Simulation summary

ωB97M-V/SMD//B3LYP-D4 with no outer waters predicts that GeF<sub>4</sub>(OH)<sub>2</sub>²⁻ (aq) (octahedral, singlet) has a lowest Wiberg bond order from Ge to F of 0.47, a highest Wiberg bond order from Ge to F of 0.49 and a Wiberg bond order from Ge to hydroxide of 0.60. ωB97M-V/SMD//B3LYP-D4 with no outer waters gives aqueous [GeF3(OH)(H2O)2] (octahedral, singlet) a lowest Wiberg bond order from Ge to F of 0.54, a highest Wiberg bond order from Ge to F of 0.57, a Wiberg bond order from Ge to hydroxide of 0.72 and a Wiberg bond order from Ge to water of 0.35.